Computed values

InGa$_{2}$AlSb$_{3}$As [Cm, #8] by HSEsol (remark: doubtful: it includes the strain energy of another functional's geometry) → formation energy referenced to the Cm phases of InGa$_{2}$AlSb$_{4}$ and InGa$_{2}$AlAs$_{4}$ 37.98 meV per atom